Simulation summary

Ge(110)-H surface, reaction GaCl3(g) + H* → GaCl2* + HCl(g) (exchange with a surface group; the two bonds swap partners) at a surface Ge atom, 1.36 nm² surface cell | ωB97M-V//r²SCAN+rVV10 with a CCSD(T) cluster correction (remark: not checked against measurements) | adsorption energy before reaction (negative if bound): -0.63 eV | reaction energy (from the separated reactants to the separated products): 0.03 eV | reaction energy (from the separated reactants to the adsorbed products, before desorption): -0.15 eV | desorption energy of the gaseous product: 0.18 eV
initially clean Al(110) surface with Cl at a coverage of 1.1 × 10¹⁴ cm⁻², recoil ejection of Cl from the surface, 0.90 nm² slab at 0 K, outermost Cl with 1 bond to substrate Al, launched at 4.867 eV along the outward normal, single run | r²SCAN molecular dynamics (remark: the fragment may still share charge with the slab where its flight was stopped) | force pulling the Cl back (at 111.29 fs): 0.15 eV/Å
Cl adsorbed on free-standing single-layer 2H-WTe2 | r²SCAN+rVV10 (remark: not checked against measurements) | formation energy when neutral (from Cl2 gas): -0.09 eV
α-cristobalite SiO2(101) with 4.9 single silanols per nm², then modified (added HCl: 4.9 per nm²), recoil ejection of HCl from the surface, kick along the outward normal to the group HCl as a whole, which has no covalent bonds to the surface and whose H lies 0.34 Å below the highest atom, 1.63 nm² cell at 0 K, one trajectory after a recoil of 0.6858 eV | r²SCAN molecular dynamics | rise of the HCl (at 28.3 fs): 0.53 Å | rise of the HCl (at 56.8 fs): 1.01 Å | rise of the HCl (at 89.8 fs): 1.5 Å | rise of the HCl (at 128.8 fs): 2.02 Å | rise of the HCl (at 170.8 fs): 2.5 Å | rise of the HCl (at 220.3 fs): 3 Å